cubic PtMnSi [F4̄3m]
functional: SevenNet-l3i5 (machine-learned potential)
remark: without LO-TO splitting
maximum zone-center phonon frequency (no LO-TO splitting): 189 cm⁻¹